Computed values

NiPd₃Fe₄ (No. 139), -0.8% biaxial strain in the (001) plane by PBEsol → lattice parameter along the a axis 3.670 angstrom, cell length c 14.86 angstrom, density ρ 9.976 g/cm³, ⟨dNN⟩ 2.581 angstrom, minimum distance from Pd to its nearest neighbors 2.577 angstrom, longest Pd–X distance (X = first-shell neighbor) 2.648 angstrom
Co₆Nb₄Ta₃ (No. 166), -0.75% biaxial strain in the (0001) plane by r²SCAN → average volume per atom 13.9 Å3/atom
Sn₂PbBaO₆ (No. 155) by PBEsol → calculated minimum direct band gap 1.802 eV
ordered AlP₀.₈₇₅As₀.₁₂₅ (No. 42) by MS0 → average volume per atom 20.9 Å3/atom